DFT results

1. reaction Mo(C6H6)2* → Mo(cyclo[CCHCHCHCHCH])(C6H6)* + H* on Mo(110) precovered with 11.4 H per nm², lateral cell area: 1.75 nm²: RPBE//rev-vdW-DF2 (remark: the barrier may be too high, as the path starts above the reactants' lowest state) change in apparent activation energy relative to the clean surface, both measured from the gas phase 0.26 eV
2. Ru(acac)3* → Ru(acac)2* + acac* on H-precovered Ru(0001) (7.5 H/nm²), 1.59 nm² cell, acac: acetylacetonate: r2SCAN+rVV10//rev-vdW-DF2 (remark: the same calculation in rev-vdW-DF2 missed its lab check on clean surfaces' barriers; DFT didn't follow the whole path; the clean surface's value is doubtful) change in apparent activation energy relative to the clean surface, both measured from the gas phase 0.40 eV
3. reaction Ir(MeCp)(chd)* + O* → Ir(cyclo[CH2CHCHCHCHCH])(MeCp)* + OH* on Ir(111) precovered with 7.4 O per nm², 1.61 nm² cell, chd: 1,3-cyclohexadiene: r2SCAN+rVV10//rev-vdW-DF2 (remark: the same calculation in rev-vdW-DF2 missed its lab check on clean surfaces' barriers; the barrier may be too high, as the path starts above the reactants' lowest state; the clean surface's cell may differ in width) change in apparent activation energy relative to the clean surface, both measured from the gas phase 0.48 eV
4. the reaction Al(Me-amd)* → Al* + Me-amd* on Al-terminated θ-CuAl2(001) precovered with 10.9 Al per nm², 1.46 nm² cell, Me-amd: N,N'-dimethylacetamidinate: r2SCAN+rVV10//rev-vdW-DF2 (remark: the same calculation in rev-vdW-DF2 missed its lab check on clean surfaces' barriers; the saddle has no imaginary mode on a rigid slab; the surface itself rearranges) change in apparent activation energy relative to the clean surface, both measured from the gas phase -0.41 eV
5. step BH3* + Cl* → BH2* + HCl* on Rh(111) with a preadsorbed Cl coverage of 4.0 nm⁻², lateral cell area: 1.01 nm²: optB88-vdW//rev-vdW-DF2 (remark: the same calculation in rev-vdW-DF2 missed its lab check on clean surfaces' barriers; only an estimate, as no saddle converged; the clean surface's value is doubtful; the top lies below the separated reactants or products) change in apparent activation energy relative to the clean surface, both measured from the gas phase 0.00 eV
6. reaction SiCH3* + H* → CH4* + Si* on Si-terminated tetragonal MoSi2(112) precovered with 14.5 O per nm², lateral cell area: 1.24 nm²: r2SCAN+rVV10//rev-vdW-DF2 (remark: the same calculation in rev-vdW-DF2 missed its lab check on clean surfaces' barriers; the layer has a lower arrangement that the search missed; the surface itself rearranges; the layer rearranges into a higher form than its reference, and a lower one may exist; may include a further rebuilding of the surface) change in apparent activation energy relative to the clean surface, both measured from the gas phase 0.59 eV